r2SCAN+rVV10 gives the (120) surface of AsN9 (P21/c) a surface energy per unit area of 0.19 J/m². r2SCAN meta-GGA gives a (0001)-oriented surface of Ga2InNi3 (P6/mmm) (spin-restricted) a surface energy per unit area of 1.48 J/m². r2SCAN+rVV10 gives a (530)-oriented surface of Hg4MgTe5 (Cmc2_1) a surface energy per unit area of 0.26 J/m². r2SCAN meta-GGA gives a (021)-oriented surface of V2TiC (Cmcm) a surface energy per unit area of 2.57 J/m². GGA-PBEsol gives a (10-14)-oriented surface of Be2MnSi (R3m) a surface energy per unit area of 1.84 J/m². r2SCAN+rVV10 gives a (100)-oriented surface of ZrHf3C4 (Pm-3m) a surface energy per unit area of 2.10 J/m². r2SCAN meta-GGA predicts that a (11-20)-oriented surface of InCdPSe (R3m) has a surface energy per unit area of 0.53 J/m². r2SCAN meta-GGA predicts that the (01-15) surface of Y2Ni15Cu2 (R-3m) has a surface energy per unit area of 2.20 J/m². r2SCAN meta-GGA predicts that a (001)-oriented surface of Nb4Ta4Ag7LiO24 (I4mm) has a surface energy per unit area of 0.78 J/m². r2SCAN+rVV10 predicts that the (010) surface of KRhCd3 (Imma) has a surface energy per unit area of 0.76 J/m². r2SCAN meta-GGA gives a (001)-oriented surface of WSr3O6 (P2_1/c) a surface energy per unit area of 0.97 J/m². r2SCAN meta-GGA predicts that a (111)-oriented surface of Bi2LiNa (P4/mmm) has a surface energy per unit area of 0.30 J/m².